DFT results

The (100) surface plane of Hf-Ru-Pd-Ga compound HfRuPdGa (I-4m2, #119) (t_film = 8.4 Å) was studied in optB88-vdW, where its E_vac − E_F equals 4.42 eV. The (001) surface plane of Ca-In-Ga compound Ca₃InGa (Cmcm, #63) (t_film = 10.5 Å) was studied in r²SCAN, where its E_vac − E_F equals 3.09 eV. The (11-20) surface of BaLaPd2P2 (P-3m1) (8.4 Å film) was studied in r²SCAN, where its E_vac − E_F equals 3.46 eV. The (11-20) surface plane of beryllium hafnium silicide BeHfSi (P6₃/mmc, #194) (t_film = 7.4 Å) was studied in PBEsol, where its E_vac − E_F equals 4.70 eV. The (100) surface plane of Pd-Ag compound PdAg₃ (Pmmn, #59) (t_film = 9.3 Å) was studied in r2SCAN+SOC, where its E_vac − E_F equals 4.57 eV. The (10-10) surface of Ba2Pt3Zn6 (P-62m) (13.5 Å film) was studied in PBEsol, where its E_vac − E_F equals 2.97 eV. A slab model of the (100) surface of zirconium aluminum silicide Zr₂AlSi₂ (roughly 8 angstroms thick, using the ordered phase's crystallographic axes, outermost aluminum atoms replaced by tin) was studied in PBEsol, where its E_vac − E_F equals 4.26 eV. Within HSE06, the (10-10) surface plane of Y-Pd-Zn compound YPdZn (P-62m, #189) (t_film = 6.2 Å) is found to have an E_vac − E_F of 3.15 eV.